With r²SCAN, we obtain for trigonal BiLiS2 (space group #156) a high-frequency dielectric constant of 7.47, a lowest zone-centre optical mode frequency of 82 cm^-1, a highest zone-centre vibrational frequency including the LO shift of 436 cm^-1 and a mean infrared-active phonon frequency of 88 cm^-1.

With r²SCAN, we obtain for rhombohedral Sn2CaLi2Te4 (space group #166) a high-frequency dielectric constant of 10.41.